Calculated properties

| Crystal | Symmetry | Case | Theory | Remark | Defect–dislocation interaction energy, attraction counted as positive, Fermi energy 0.07 eV above the valence band edge [eV] | Defect–dislocation interaction energy, attraction counted as positive, Fermi energy 0.59 eV above the valence band edge [eV] |
|---|---|---|---|---|---|---|
| elemental silicon | Fd-3m | Cl interstitial at the 90° Shockley partial dislocation, Burgers vector 1/6⟨112⟩, line along ⟨110⟩, glide plane (111), core structure: glide set, with the double-period reconstruction, one defect per 15.4 Å of line | DFT (r2SCAN) | this method missed its lab check | 1.77 | 1.77 |